First-principles data

crystal	space group	functional	result
Sn₂YBa	P4/mmm	DFT-r2SCAN	tin electric field gradient (Vzz) 9.10 ×10²¹ V/m²; η of the EFG at Sn 0.00
PdWHf₂	P4/mmm	DFT-r2SCAN	palladium electric field gradient (Vzz) -9.45 ×10²¹ V/m²; η of the EFG at Pd 0.00; abs(CQ) for Pd 151 MHz; maximum palladium nuclear quadrupole resonance (NQR) frequency 45.2 MHz
Ga₃MgY₂	Fmmm	DFT-r2SCAN	magnesium electric field gradient (Vzz) 2.31 ×10²¹ V/m²; η of the EFG at Mg 0.09; abs(CQ) for Mg 11.1 MHz; maximum magnesium nuclear quadrupole resonance (NQR) frequency 3.34 MHz
LiV4OF11	P1	r2SCAN+U	lithium electric field gradient (Vzz) 0.063 ×10²¹ V/m²; η of the EFG at Li 0.83; abs(CQ) for Li 0.061 MHz; maximum lithium nuclear quadrupole resonance (NQR) frequency 0.034 MHz; oxygen electric field gradient (Vzz) 1.44 ×10²¹ V/m²; η of the EFG at O 0.57